SnGeSe4 (C2)
functional: HSE06 hybrid DFT
unit cell dimension a: 6.132 Å
c-axis length: 9.901 Å
volumetric mass density: 4.525 g cm⁻³
mean nearest-neighbour distance: 2.394 Å
smallest first-neighbour distance of germanium: 2.362 Å
largest Ge–ligand distance in the first coordination shell: 2.363 Å

Ga2Al2N3P (P3m1), at 5 GPa
functional: r2SCAN meta-GGA
unit cell dimension a: 3.264 Å
c-axis length: 10.80 Å
volumetric mass density: 4.439 g cm⁻³
mean nearest-neighbour distance: 1.963 Å
average of the 4 shortest interatomic distances from the P site: 2.227 Å

Ga₃AlP₂Sb₂ (#35), +3% [001] uniaxial strain
functional: HSE06 hybrid DFT
unit cell dimension a: 8.124 Å
b: 8.127 Å
c-axis length: 6.000 Å
volumetric mass density: 4.540 g cm⁻³
mean nearest-neighbour distance: 2.479 Å
smallest first-neighbour distance of phosphorus: 2.427 Å

CdHgSeTe (Pm), -0.8% uniaxial strain along [001]
functional: r2SCAN meta-GGA
unit cell dimension a: 6.372 Å
b: 4.512 Å
c-axis length: 8.941 Å
volumetric mass density: 6.713 g cm⁻³
mean nearest-neighbour distance: 2.716 Å
smallest first-neighbour distance of selenium: 2.672 Å

CoPt (#51)
functional: r2SCAN meta-GGA
remark: not the ground state
unit cell dimension a: 4.303 Å
b: 2.698 Å
c-axis length: 4.630 Å
volumetric mass density: 15.69 g cm⁻³
mean nearest-neighbour distance: 2.604 Å
expt.: CoPt (phase not stated): density = 15.7 g/cm³ (X-ray density)

Ni5Sn (Cmmm)
functional: r2SCAN meta-GGA
unit cell dimension a: 3.673 Å
b: 10.73 Å
c-axis length: 3.626 Å
volumetric mass density: 9.580 g cm⁻³
mean nearest-neighbour distance: 2.489 Å
average nearest-neighbor distance around Sn (CN = 12): 2.599 Å

LaAg₂Sn₂ (#139)
functional: r2SCAN meta-GGA
unit cell dimension a: 4.565 Å
c-axis length: 11.85 Å
volumetric mass density: 7.963 g cm⁻³
mean nearest-neighbour distance: 2.919 Å

Sr₂NiGe (#160)
functional: r2SCAN meta-GGA
unit cell dimension a: 4.222 Å
c-axis length: 24.62 Å
volumetric mass density: 4.018 g cm⁻³
mean nearest-neighbour distance: 2.806 Å

Cu₂InGaSe₄ (#82)
functional: DFT (PBEsol)
unit cell dimension a: 5.668 Å
c-axis length: 11.37 Å
volumetric mass density: 5.708 g cm⁻³
mean nearest-neighbour distance: 2.423 Å

Pb₄SSe₂Te (#65)
functional: r2SCAN meta-GGA
unit cell dimension a: 8.785 Å
b: 12.43 Å
c-axis length: 4.396 Å
volumetric mass density: 7.931 g cm⁻³
mean nearest-neighbour distance: 3.056 Å

ordered Hf₀.₅Ti₀.₅Fe₂ (#216)
functional: r2SCAN meta-GGA
remark: doubtful
unit cell dimension a: 6.935 Å
volumetric mass density: 8.958 g cm⁻³
mean nearest-neighbour distance: 2.591 Å

MnFe₂ZnN (#123), +1% (110) biaxial strain
functional: r2SCAN meta-GGA
unit cell dimension a: 3.776 Å
c-axis length: 4.057 Å
volumetric mass density: 7.063 g cm⁻³
mean nearest-neighbour distance: 2.068 Å
strain perpendicular to the (110) plane: -0.706 %